Simulation summary

AsNa2PRb4 (space group P-6m2) was studied in DFT-r2SCAN, where its softest optical mode frequency at q = 0 (negative if unstable) equals 47.27 1/cm.
lanthanum silver oxide (La2Ag2O5) (space group C2/m) was studied in DFT-PBEsol, where its softest optical mode frequency at q = 0 (negative if unstable) equals 68.74 1/cm.
Within PET-OMat-S (machine-learned potential), ordered In0.8Al0.2As (space group I-4) is found to have a G_VRH of 28.07 GPa, a Hill-averaged Young's modulus of 71.19 GPa, an elastic constant C11 of 82.57 GPa, an elastic constant C12 of 32.23 GPa, an elastic constant C13 of 38.73 GPa and an elastic constant C33 of 76.23 GPa.
Within HSE12s, CSi6Sn3 (space group Imm2) ((001) biaxial strain, ε = +2%) is found to have a cell volume per atom of 22 Å³ per atom.